First-principles data

Task: estimate the HSE06+D3 result for an atomically thin sheet of orange HgI2 (I4_1/amd) (1 layer thick).
Answer: computed band gap 2.92 eV
Experimentally, bulk HgI2 (tetragonal (red), P42/nmc) has a band gap of 2.1 eV (single crystal).